Simulation summary

r2SCAN run on AlGa3P2Sb2 [R3m], -1.2% uniaxial deformation along [11-20] finished: strain energy = 0.948 meV/atom, uniaxial normal stress (compression negative) = -1.106 GPa
r2SCAN run on MgCu2GeSe4 [I-42m], -3% uniaxial strain along [001] finished: volume = 22 Å3/atom
TM run on As2In3S [P-3m1] finished: average DOS within approximately ±0.2 eV of the Fermi level = 0.206 states/eV per atom
r2SCAN run on molybdenum monophosphide (MoP) [P63/mmc] finished: average DOS within approximately ±0.2 eV of the Fermi level = 0.416 states/eV per atom, average v_F = 6.019 10⁵ m/s, Voigt–Reuss–Hill shear modulus = 157.9 GPa, VRH Young's modulus = 384.3 GPa, energy per atom referenced to the WC-type structure = 63.01 meV/atom, polycrystalline Poisson's ratio ν (Hill average) = 0.217
PBEsol run on ScBiO4 [Cmmm] finished: lowest zone-centre optic mode frequency (negative when imaginary) = 91.73 1/cm, isotropic average of the lattice thermal conductivity tensor at 300 K = 19.70 W m⁻¹ K⁻¹, orientation-averaged phonon thermal conductivity at 300 K for isotopically pure material = 19.71 W m⁻¹ K⁻¹
LDA run on MoCu [Pmma] finished: volume = 13 Å3/atom
HSE06 run on ordered PtSi0.25Ge0.75 [Cm] finished: calculated bandgap energy = 0.0 eV
r²SCAN0 run on InO3Sb [R3m], under 1.5 GPa pressure finished: calculated bandgap energy = 5.6 eV
PBEsol+D3(BJ)+SOC run on potassium auride (KAu) [Fm-3m] finished: calculated lowest direct bandgap = 2.111 eV
PET-OMat-S (machine-learned potential) run on Hf3N [P6322] finished: formation energy from the elements = -1.0 eV per atom
AM05 run on LaPdRhY [Amm2] (remark: doubtful: it includes the strain energy of another functional's geometry) finished: formation energy from the elements = -0.7 eV per atom
HISS+SOC run on Ba2H7Tc [Cm] finished: average electron effective mass = 0.83 m₀
PBEsol run on Al2BaGa2 [I4/mmm] finished: volume = 22 Å3/atom
r2SCAN run on HfNNb2 [P4/nmm] finished: average DOS within approximately ±0.2 eV of the Fermi level = 0.768 states/eV per atom
PBEsol run on lithium hydroselenide (LiHSe) [Cc] finished: calculated bandgap energy = 2.6 eV
r2SCAN run on AlB2-type HfB2 [P6/mmm], +2% uniaxial strain along [1-100], other dimensions held finished: lowest zone-centre optic mode frequency (negative when imaginary) = 427.9 1/cm